When C dopant at the coincidence-site-lattice interface between Ru(0001) and two stacked graphene sheets (solute density one per 0.82 nm², 13:16 coincidence cell, 13.9° rotation, graphene strained by -1% and -1%) is calculated with rev-vdW-DF2 (remark: the same calculation in r2SCAN missed its lab check; an idealized interface, with no sites tried inside the graphene), the Rice-Wang strengthening energy per solute atom (negative if embrittling) with the solute on the graphene fracture surface is 4.99 eV.
When S located at the Σ5 (001) twist grain boundary of fcc Rh (1 solute atom per 0.72 nm²) is calculated with GGA-PBEsol (remark: only its sign in r2SCAN was checked against measurements), the Δ(2γ_int) per solute atom in the Rice-Wang model, solute at its most stable site on either fracture surface (negative = embrittling) is -2.72 eV.
We ran RPBE on interstitial C at the Σ5 (310)[001] symmetric tilt grain boundary in CsCl-type RuAl (one solute atom per 0.84 nm²) (remark: not checked against measurements) and found that its solute-induced change in the work of separation per solute atom in the Rice-Wang model, solute staying where cleavage leaves it (negative = embrittling) is -0.70 eV.
We ran GGA-PBEsol on sulfur substituted for silicon at the coincidence interface between silicon-terminated CoSi2(111) and tantalum-terminated WC-structured TaN(0001) (one solute per 0.86 nm² of interface, lattice-matched at 7:12 surface cells with a 10.9° twist, mismatch strain of -2.2% and -2.2% taken up by TaN) (remark: the same calculation in r2SCAN missed its lab check; an idealized interface, with no sites tried inside the TaN; the conductor would break within itself first) and found that its change in Griffith work of interfacial separation per solute atom (Rice-Wang, negative if embrittling), solute on the TaN fracture surface is -1.81 eV.
We ran r²SCAN on interstitial B at the coincidence interface of RuAl(110) with N-terminated TiN(111) (one solute atom per 1.64 nm², matched at 13:21 surface cells, rotated by 11.3°, TiN strained by 1.7% and -1.2%) (remark: this method missed its lab check; an idealized interface, with no sites tried inside the TiN; the host has moments that may be an artifact) and found that its change in Griffith work of interfacial separation per solute atom (Rice-Wang, negative if embrittling), solute on the RuAl fracture surface is -0.29 eV and its solute-induced change in the work of separation per unit area, with the solute left on the RuAl fracture surface is -0.03 J/m².
We ran r²SCAN on S at the coincidence boundary between Mo (001) and TiN (001) (one solute per 0.79 nm² of interface, lattice-matched at 8:9 surface cells with a 45° twist, mismatch strain of -0.7% and -0.7% taken up by TiN) (remark: this method missed its lab check; an idealized interface, with no sites tried inside the TiN) and found that its change in Griffith work of interfacial separation per solute atom (Rice-Wang, negative if embrittling), solute on the TiN fracture surface is 0.26 eV and its solute-induced change in the work of separation per unit area, with the solute left on the TiN fracture surface is 0.05 J/m².
We ran RPBE on As substituting for Si at the coincidence interface of C54 TiSi2(001) with bcc Ta(110) (1 solute atom per 1.18 nm², 6:15 surface cell match, 10.7° rotation, Ta strained by 1.6% and 0.2%, a < b < c setting) (remark: the same calculation in r2SCAN missed its lab check; an idealized interface, with no sites tried inside the Ta; the conductor would break within itself first) and found that its Rice-Wang change in cleavage work per impurity atom (negative when embrittling), impurity left on the Ta side of the cleaved interface is -0.87 eV.
When grain-boundary Al in fcc Cu (Σ17 symmetric tilt, (410) plane, [001] axis) (1 solute atom per 0.79 nm²) is calculated with RPBE (remark: only its sign in r2SCAN was checked against measurements), the Δ(2γ_int) per solute atom in the Rice-Wang model, solute at its most stable site on either fracture surface (negative = embrittling) is 0.10 eV.